First-principles data

aqueous Ge-H bond oxidation with AcOOH as the oxidant in the Ge(GeH₃)₂(SiH₃)-H cluster used to model SiGe, oxidation by a one-step mechanism, 1 mol dm⁻³ etchant, 3 explicit water molecules added by PBE0-D3(BJ)/SMD//B3LYP-D4 (remark: this method missed its lab check; B3LYP-D4 and ωB97M-V disagree, so the saddle may be misplaced; ωB97M-V's barriers for Ge and SiGe are far above those from measured etch rates) -> overall free-energy barrier ΔG‡ (25 °C, largest climb from the reactants or any earlier minimum) 92.2 kJ mol⁻¹, log10 k (Eyring, per bond, k in s⁻¹, 25 °C, 1 M etchant) -3.4
aqueous cleavage of the Si-O bond of SiH-O at a corner of the cage Si4O6, whose other corners bear H (a cluster model of hydrogen silsesquioxane) by OH⁻, 3 additional explicit water molecules, 1 M etchant, associative mechanism by LC-ωPBE-D3(BJ)/SMD//B3LYP-D4 (remark: this method missed its lab check; rough, as its top isn't a saddle) -> overall free-energy barrier ΔG‡ (25 °C, largest climb from the reactants or any earlier minimum) 47.1 kJ mol⁻¹, log10 k (Eyring, per bond, k in s⁻¹, 25 °C, 1 M etchant) 4.5
neutral Ge–Si bond hydrolysis in Ge(OH)₂F–SiH₃ (SiGe cluster model) in water, +3 explicit H2O, pure H2O, associative by PBE0-D3(BJ)/SMD//B3LYP-D4 (remark: this method missed its lab check; ωB97M-V's barriers for Ge and SiGe are far above those from measured etch rates) -> overall free-energy barrier ΔG‡ (25 °C, largest climb from the reactants or any earlier minimum) 173.5 kJ mol⁻¹, base-10 logarithm of the per-bond Eyring rate (s⁻¹) in neat water at 25 °C -17.6
ethylenediamine-promoted hydrolytic cleavage of the Si–N bond of Si(NHSiH₃)₃-NH₂ (a cluster representing silicon nitride) in water, 3 extra explicit H2O, [etchant] = 1 M, associative alternative to the lowest pathway found by PBE0-D3(BJ)/SMD//B3LYP-D4 (remark: this method missed its lab check; ωB97M-V's Si-N barriers are far below those from measured etch rates) -> overall free-energy barrier ΔG‡ (25 °C, largest climb from the reactants or any earlier minimum) 69.6 kJ mol⁻¹
wet-etch reaction in which aqueous HF₂⁻ breaks the Si-Si bond of silicon modeled as a Si(OH)₃-SiH₃ cluster, 1 further explicit water, etchant at 1 mol/L, associative path by r2SCAN-D4/SMD//B3LYP-D4 (remark: this method missed its lab check; with so few waters the separated reactants lie too high, so the etchant seems too reactive) -> overall free-energy barrier ΔG‡ (25 °C, largest climb from the reactants or any earlier minimum) 52.9 kJ mol⁻¹, log10 k (Eyring, per bond, k in s⁻¹, 25 °C, 1 M etchant) 3.5
aqueous cleavage of the Si-O bond of Si(OH)-O at a corner of the cube Si8O12, whose other corners bear H (a cluster model of SiO2) by HF2⁻, 3 additional explicit water molecules, 1 M etchant, associative mechanism by LC-ωPBE-D3(BJ)/SMD//B3LYP-D4 (remark: this method missed its lab check) -> overall free-energy barrier ΔG‡ (25 °C, largest climb from the reactants or any earlier minimum) 59.8 kJ mol⁻¹, log10 k (Eyring, per bond, k in s⁻¹, 25 °C, 1 M etchant) 2.3
aqueous-phase Si–O bond scission via O-attack of NH₂OH on the SiO₂ model cluster Si(OH)₂F-OSi(OH)₃, 3 extra explicit H2O, [etchant] = 1 M, associative alternative to the lowest pathway found by r2SCAN-D4/SMD//B3LYP-D4 (remark: this method missed its lab check) -> overall free-energy barrier ΔG‡ (25 °C, largest climb from the reactants or any earlier minimum) 69.0 kJ mol⁻¹
aqueous cleavage of the Si-O bond of Si(CH3)3-OSi(CH3)2(OSi(CH3)3) by acid hydrolysis with H3O⁺, 1 M etchant, +3 explicit H2O, direct reaction, no adduct formed by PBE0-D3(BJ)/SMD//B3LYP-D4 (remark: this method missed its lab check; probably too high, as the hydronium must stay beside the bond) -> overall free-energy barrier ΔG‡ (25 °C, largest climb from the reactants or any earlier minimum) 92.1 kJ mol⁻¹, log10 k (Eyring, per bond, k in s⁻¹, 25 °C, 1 M etchant) -3.3
Ge-Si bond breaking by HF₂⁻(aq) in SiGe modeled as a Ge(GeH₃)₂(OH)-SiH₃ cluster, 1 M etchant, +3 explicit H2O, direct reaction, no adduct formed by ωB97M-V/C-PCM//B3LYP-D4 (remark: this method missed its lab check; ωB97M-V's barriers for Ge and SiGe are far above those from measured etch rates) -> overall free-energy barrier ΔG‡ (25 °C, largest climb from the reactants or any earlier minimum) 146.6 kJ mol⁻¹, log10 k (Eyring, per bond, k in s⁻¹, 25 °C, 1 M etchant) -12.9
aqueous cleavage of the In-O bond of In(OH)2(H2O)-OZn(OH)(H2O)2 (a cluster model of an oxide of In, Ga, Zn or Sn, such as IGZO or ITO) by HF, plus 3 explicit H2O, etchant conc. 1 M, route beginning with attachment of the incoming group to the metal by PBE0-D3(BJ)/SMD//B3LYP-D4 (remark: this method missed its lab check; the metal has fewer neighbors than in many solids, so may react far more easily than its film; the metal may hold too few waters; ωB97M-V's barriers on metals are below measured ones; forms with a further bridge, which can be much lower, were left out) -> overall free-energy barrier ΔG‡ (25 °C, largest climb from the reactants or any earlier minimum) 33.5 kJ mol⁻¹, log10 k (Eyring, per bond, k in s⁻¹, 25 °C, 1 M etchant) 6.9
the aqueous cleavage of the In-P bond of InCl2(H2O)-PH2 (a cluster model of InP) by HBr, 3 further explicit waters, etchant at 1 mol/L, its parts already together, a path on which the metal first binds the new group by ωB97M-V/C-PCM//B3LYP-D4 (remark: this method missed its lab check; the metal has fewer neighbors than in many solids, so may react far more easily than its film; the metal may hold too few waters; ωB97M-V's barriers on metals are below measured ones) -> overall free-energy barrier ΔG‡ (25 °C, largest climb from the reactants or any earlier minimum) 42.7 kJ mol⁻¹, log10 of the Eyring rate constant per bond (s⁻¹) at 25 °C and 1 M preassociated etchant 5.3
the aqueous cleavage of the Zn-O bond of Zn(OH)(H2O)2-OSn(OH)3 (a cluster model of an oxide of In, Ga, Zn or Sn, such as IGZO or ITO) by acid hydrolysis with H3O⁺, 3 further explicit waters, etchant at 1 mol/L, hydrolysis by r2SCAN-D4/SMD//B3LYP-D4 (remark: this method missed its lab check; a structure keeps a stray imaginary mode; the metal has fewer neighbors than in many solids, so may react far more easily than its film; the metal may hold too few waters; ωB97M-V's barriers on metals are below measured ones; forms with a further bridge, which can be much lower, were left out) -> overall free-energy barrier ΔG‡ (25 °C, largest climb from the reactants or any earlier minimum) 31.2 kJ mol⁻¹, log10 k (Eyring, per bond, k in s⁻¹, 25 °C, 1 M etchant) 7.3
cleavage of the Si–O bond in Si(OH)₃-OH by aqueous H₃PO₄, 3 extra explicit H2O, [etchant] = 1 M, associative alternative to the lowest pathway found by ωB97M-V/SMD//B3LYP-D4 (remark: this method missed its lab check) -> overall free-energy barrier ΔG‡ (25 °C, largest climb from the reactants or any earlier minimum) 62.5 kJ mol⁻¹
wet-etch reaction in which aqueous HF₂⁻ breaks the Si-Si bond of silicon modeled as a Si(SiH₃)₂F-SiH₃ cluster, 3 additional explicit water molecules, 1 M etchant, associative mechanism by ωB97M-V/C-PCM//B3LYP-D4 (remark: this method missed its lab check; B3LYP-D4 and ωB97M-V disagree, so the saddle may be misplaced) -> overall free-energy barrier ΔG‡ (25 °C, largest climb from the reactants or any earlier minimum) 76.5 kJ mol⁻¹, log10 k (Eyring, per bond, k in s⁻¹, 25 °C, 1 M etchant) -0.6
Ti-O bond breaking by HF(aq) plus H₃O⁺(aq) in TiO₂ modeled as a TiF₃-OTi(OH)₃ cluster, 3 extra explicit H2O, [preassociated etchant] = 1 M, via initial coordination of the entering group to the metal by ωB97M-V/C-PCM//B3LYP-D4 (remark: this method missed its lab check; the metal has fewer neighbors than in many solids, so may react far more easily than its film; the metal may hold too few waters; ωB97M-V's barriers on metals are below measured ones; forms with a further bridge, which can be much lower, were left out) -> overall free-energy barrier ΔG‡ (25 °C, largest climb from the reactants or any earlier minimum) 44.4 kJ mol⁻¹, log10 of the Eyring rate constant per bond (s⁻¹) at 25 °C and 1 M preassociated etchant 5.0
water attack facilitated by NH₃(aq) on the SiN_x model cluster Si(OH)₃-NHSiH₃ with rupture of the Si–N bond, 3 additional explicit water molecules, 1 M etchant, associative mechanism by PBE0-D3(BJ)/SMD//B3LYP-D4 (remark: this method missed its lab check; ωB97M-V's Si-N barriers are far below those from measured etch rates) -> overall free-energy barrier ΔG‡ (25 °C, largest climb from the reactants or any earlier minimum) 60.3 kJ mol⁻¹, log10 k (Eyring, per bond, k in s⁻¹, 25 °C, 1 M etchant) 2.2
the aqueous cleavage of the Si-N bond of SiF3-NHSiH3 (a cluster model of silicon nitride) by OH⁻ with N(CH3)4⁺, 3 further explicit waters, etchant at 1 mol/L, its parts already together, associative path by PBE0-D3(BJ)/SMD//B3LYP-D4 (remark: this method missed its lab check; ωB97M-V's Si-N barriers are far below those from measured etch rates) -> overall free-energy barrier ΔG‡ (25 °C, largest climb from the reactants or any earlier minimum) 54.3 kJ mol⁻¹, log10 of the Eyring rate constant per bond (s⁻¹) at 25 °C and 1 M preassociated etchant 3.3
splitting of the Si–O linkage of Si(NH₂)₃-OSiH₃ (a molecular model of silicon oxynitride) by the HF₂⁻ anion in aqueous media, 3 extra explicit H2O, [etchant] = 1 M, associative alternative to the lowest pathway found by ωB97M-V/C-PCM//B3LYP-D4 (remark: this method missed its lab check) -> overall free-energy barrier ΔG‡ (25 °C, largest climb from the reactants or any earlier minimum) 85.8 kJ mol⁻¹
aqueous-phase oxidation by peroxyacetic acid of the Si-Si bond in silicon modeled as a SiHF₂-SiH₃ cluster, 1 M etchant, +3 explicit H2O, multi-step oxidation by r2SCAN-D4/SMD//B3LYP-D4 (remark: this method missed its lab check) -> overall free-energy barrier ΔG‡ (25 °C, largest climb from the reactants or any earlier minimum) 22.6 kJ mol⁻¹, log10 k (Eyring, per bond, k in s⁻¹, 25 °C, 1 M etchant) 8.8
aqueous cleavage of the Si-O bond of Si(OH)-O at a corner of the cage Si4O6, whose other corners bear H (a cluster model of SiO2) by water, neat H₂O, 3 added explicit H₂O, associative route other than the lowest-lying one located by ωB97M-V/SMD//B3LYP-D4 (remark: this method missed its lab check) -> overall free-energy barrier ΔG‡ (25 °C, largest climb from the reactants or any earlier minimum) 67.7 kJ mol⁻¹
aqueous-phase Si-H cleavage reaction between HF and the Si(GeH₃)(OH)₂-H cluster representing SiGe, 3 additional explicit water molecules, 1 M etchant, associative mechanism by ωB97M-V/C-PCM//B3LYP-D4 (remark: this method missed its lab check) -> overall free-energy barrier ΔG‡ (25 °C, largest climb from the reactants or any earlier minimum) 68.7 kJ mol⁻¹, log10 k (Eyring, per bond, k in s⁻¹, 25 °C, 1 M etchant) 0.8
Si–O bond scission by the OH⁻ ion in water for the SiH(OH)₂–OSiH₃ cluster model of hydrogen silsesquioxane (HSQ), 3 additional explicit water molecules, 1 M etchant, associative mechanism by DLPNO-CCSD(T)/CBS//B3LYP-D4 plus ωB97M-V/SMD solvation (remark: this method missed its lab check) -> overall free-energy barrier ΔG‡ (25 °C, largest climb from the reactants or any earlier minimum) 54.0 kJ mol⁻¹, log10 k (Eyring, per bond, k in s⁻¹, 25 °C, 1 M etchant) 3.3
the aqueous cleavage of the Si-H bond of Si(BH3⁻)(SiH3)(OH)-H (a cluster model of silicon with boron) by water, 3 further explicit waters, in pure water, an alternative to the lowest path found, dissociative path by ωB97M-V/SMD//B3LYP-D4 (remark: this method missed its lab check; rough, as a constrained structure stands in for a saddle) -> overall free-energy barrier ΔG‡ (25 °C, largest climb from the reactants or any earlier minimum) 154.8 kJ mol⁻¹
aqueous cleavage of the Ga-O bond of Ga(OH)2(H2O)-OIn(OH)2(H2O) (a cluster model of an oxide of In, Ga, Zn or Sn, such as IGZO or ITO) by H2O2 (keeping its O-O bond), plus 3 explicit H2O, etchant conc. 1 M, route beginning with attachment of the incoming group to the metal by LC-ωPBE-D3(BJ)/SMD//B3LYP-D4 (remark: this method missed its lab check; the metal has fewer neighbors than in many solids, so may react far more easily than its film; the metal may hold too few waters; ωB97M-V's barriers on metals are below measured ones; forms with a further bridge, which can be much lower, were left out) -> overall free-energy barrier ΔG‡ (25 °C, largest climb from the reactants or any earlier minimum) 43.9 kJ mol⁻¹, log10 k (Eyring, per bond, k in s⁻¹, 25 °C, 1 M etchant) 5.1